Computed values

benitoite-type MgKP3O9, hydrogen in an interstitial position (H_i) by hybrid DFT (HSE06) → trap level E_t − E_v (+/-) 4.00 eV, trap depth E_c − E_t (+/-) 3.02 eV
RbZn2HP2O8 (P-1), rubidium vacancy (VRb) by hybrid DFT (HSE06) (remark: further charges may be stable) → trap level E_t − E_v (0/-) 0.66 eV, trap depth E_c − E_t (0/-) 5.30 eV
lanthanum yttrium oxide La3YO6 (R-3), substitutional magnesium on the yttrium site (MgY), site 3a at 0 0 0 by hybrid DFT (HSE06) → trap level E_t − E_v (+/-) 1.04 eV, trap depth E_c − E_t (+/-) 4.35 eV
Zn2SnSiAs4 (I-4), Li on Zn's site, site 2c at 0 0.5 0.25 by DD-RSH-CAM → trap level E_t − E_v (0/-) 0.02 eV, trap depth E_c − E_t (0/-) 1.47 eV
monoclinic hafnium dioxide, substitutional calcium on the hafnium site complexed with substitutional lutetium on the hafnium site (CaHf–LuHf) by DFT (r2SCAN) (remark: the host may rearrange around Ca_Hf–Lu_Hf(-1)) → trap level E_t − E_v (-/3-) 0.80 eV
AlN (P42/mnm), P on N's site by r²SCAN with HSE06 band edges (remark: further charges may be stable) → trap level E_t − E_v (+/0) 1.20 eV, trap depth E_c − E_t (+/0) 4.00 eV
HgAg2SiS4 (I-42m), silver vacancy (VAg) by DD-RSH-CAM (remark: further charges may be stable) → trap level E_t − E_v (+/-) 0.34 eV, trap depth E_c − E_t (+/-) 1.58 eV
Sc2SeS2 (Immm), scandium vacancy (VSc) by hybrid DFT (HSE06) → trap level E_t − E_v (+/-) 0.87 eV, trap depth E_c − E_t (+/-) 1.26 eV, trap level E_t − E_v (-/3-) 0.88 eV, trap depth E_c − E_t (-/3-) 1.24 eV